Computed values

We ran hybrid DFT (HSE06) on a Mg-for-Si substitution neighboring an O interstitial defect in 4H-SiC (4H polytype, silicon k site, +1 charge state, spin-1/2, approximate point group C1) and found that its summed spin population Σρ(C) is 0.91 electrons, its summed spin population Σρ(Mg) is 0.06 electrons, its summed spin population Σρ(O) is 0.00 electrons and its summed spin population Σρ(Si) is 0.03 electrons. When the Sn–vacancy pair in diamond (C) (q = 0, S = 1, approximate D3d symmetry) is calculated with r²SCAN on HSE06 geometries, the summed spin population Σρ(C) is 2.00 electrons and the summed spin population Σρ(Sn) is 0.00 electrons.